formula	case	method	remark	result
alpha-cristobalite SiO2 (101) surface carrying 4.9 × 10¹⁴ single silanols/cm²	band of the antisymmetric N-H stretch of NH2 bonded to Hf (one mode per cell) at the reacting site after the step O-HfCl3* + NH3 → O-HfCl2(NH2)* + HCl (earlier: HfCl4 binds at O-H and loses Cl as HCl), cell area 1.6 nm²	DFT (PBEsol)	not checked against measurements; another conformer than in r2SCAN+rVV10; the product may have lower forms	IR intensity per cell with the field normal to the surface 10 km/mol
amorphous Si36O75H6 cell representing SiO2 with one OH per six silicon atoms	reaction Si-O + CH3OH → Si-OCH3 + H-O of one molecule with one Si-O bond, single site chosen for a low-energy product: bond length 1.61 Å, Si under attack with 4 O neighbors, departing O with 2 Si neighbors and a bond angle of 141°	PBE0-D3(BJ) on r2SCAN+rVV10 geometries	the same calculation in r2SCAN+rVV10 missed its lab check on reaction energies; the glass is a bond-switching model	energy of reaction from the separated gas molecule and glass, negative when energetically favored -0.62 eV
a regular Al-O bond near the interface of Al2SiO5 on GaN(0001)	1.4 Å into the amorphous Al2SiO5 from interface 1, the Ga face, (0001), of GaN against Al2SiO5, total charge 0, reaction: among the atoms of Al-O + HF, a step that breaks O-H, O-Al, O-Al, Al-F, Al-O and Al-F and forms O-H, Al-O, Al-F and Al-O	r2SCAN + harmonic transition-state theory	one path at one site in one model; a more direct path may be much lower; an end point may not be fully relaxed; more than one step, with one saddle converged; only H's modes are counted; no tunnelling; not checked against measurements	hydrogen/deuterium rate ratio of the forward reaction at 125 °C 4.0; hydrogen/deuterium rate ratio of the forward reaction at 400 °C 2.4
low-density a-InGaZnO4 (ρ = 5.53 g/cm³)	O atom (neighbours Ga at 1.84 Å (which has 4 O), Zn at 2.04 Å (5 O), In at 2.15 Å (5 O), In at 2.50 Å (5 O); 2.38 Å from the defect) at an O vacancy with one H 4.3 Å away (charge +1; as H on metal; the missing O was bonded to 3 Ga and 1 Zn; the metals nearest to the vacant site are Ga at 2.1 Å, Zn at 2.2 Å, Ga at 2.4 Å, Ga at 2.5 Å and Ga at 3.1 Å)	r2SCAN ΔSCF	not checked against measurements; a learned potential made the glass; the structure isn't a minimum in HSE06; without the cell's charged background, about 0.2 eV higher per unit of positive charge	O 1s chemical shift in binding energy, referenced to the average of all O sites in the defect-free film 0.36 eV